[PET-MAD-S 1.6 (machine-learned potential)] Nb3MoRu2 (Cmmm), -1.5% biaxial strain in the (001) plane: E_strained − E_unstrained = 8.180 meV/atom, mean in-plane stress (negative in compression) = -5.428 GPa
[DFT (PBEsol)] ScIn2AlN4 (R3m), +1% biaxial strain in the (0001) plane: E_strained − E_unstrained = 2.939 meV/atom, mean in-plane stress (negative in compression) = 4.460 GPa
[DFT (PBEsol)] Zn3Cd3S2Se4 (P3m1, No. 156), -1.6% [1-100] uniaxial strain: E_strained − E_unstrained = 1.080 meV/atom, uniaxial stress (+ tensile, − compressive) = -0.889 GPa
[WC] ordered Mg0.75Zn0.25O (Pm-3m, No. 221), -4.5% [111] uniaxial strain: E_strained − E_unstrained = 18.60 meV/atom, uniaxial stress (+ tensile, − compressive) = -13.38 GPa
[DFT-LDA] beryllium sulfide (P4_2/mnm, No. 136), +0.5% [001] uniaxial strain: E_strained − E_unstrained = 0.187 meV/atom, uniaxial stress (+ tensile, − compressive) = 0.850 GPa
[DFT (PBEsol)] LuSc3S4F4 (I4mm), +0.75% biaxial strain in the (110) plane: E_strained − E_unstrained = 0.979 meV/atom, mean in-plane stress (negative in compression) = 1.491 GPa
[SevenNet-0+D3(BJ) (machine-learned potential)] SnSrK2S4 (I-42m, No. 121), (001)-plane biaxial strain: -4.5%, cell clamped out of plane: E_strained − E_unstrained = 19.89 meV/atom, mean in-plane stress (negative in compression) = -3.093 GPa
[PET-OMat-S (machine-learned potential)] RhV8 (I4/mmm, No. 139), +1.2% [001] uniaxial strain: E_strained − E_unstrained = 1.053 meV/atom, uniaxial stress (+ tensile, − compressive) = 2.111 GPa
[rVV10] In2CdF4 (I4/mmm), +2.4% biaxial strain in the (001) plane: E_strained − E_unstrained = 5.731 meV/atom, mean in-plane stress (negative in compression) = 2.136 GPa
[PET-OMat-S (machine-learned potential)] CoZrAs (F-43m, No. 216), (001) biaxial strain, ε = -1.2%: E_strained − E_unstrained = 4.486 meV/atom, mean in-plane stress (negative in compression) = -3.694 GPa
[PET-OMAD-S (machine-learned potential)] Sc2TeSe (P-6m2), +4.5% uniaxial strain along [0001]: E_strained − E_unstrained = 8.677 meV/atom, uniaxial stress (+ tensile, − compressive) = 2.993 GPa
[DFT (PBEsol)] Sn2Mg2P3As (C2, No. 5), (001) biaxial strain, ε = +0.75%: E_strained − E_unstrained = 0.787 meV/atom, mean in-plane stress (negative in compression) = 0.658 GPa